Calculated properties

TaW [Cmme], (110) surface, 6.6 Å film
functional: r2SCAN
surface energy σ: 3.47 J/m^2

SiC (11-20) surface [R-3m, No. 166], 13.9 Å film
functional: rev-vdW-DF2
remark: doubtful: it includes the strain energy of another functional's geometry
surface energy σ: 2.74 J/m^2
experimental value: SiC (hexagonal, P63mc): mean surface energy 3 J/m²

alpha-cristobalite SiO2, neutral O vacancy (VO), 24-atom cell
functional: r2SCAN
calculated largest gap near EF: 6.181 eV
calculated energy gap between occupied and unoccupied states: 6.181 eV
experimental value: undoped SiO2 (phase not stated): band gap 9.0 eV (indirect)

HfW2Ti5C8 [C2/m], neutral Ti vacancy (site 1 of 3), 32-atom cell
functional: r2SCAN
mean radial shift ⟨Δr⟩ of the defect's first neighbours (negative if inward): 0.060 angstrom
maximum atomic displacement in the host lattice: 0.099 angstrom